AgTi2 [P63/mmc] by PW91 -> electronic density of states near the Fermi level (within about 0.2 eV) 1.304 states/eV per atom, spin polarization near E_F 20.15 %, largest single-site spin moment (m_max) 0.783 μ_B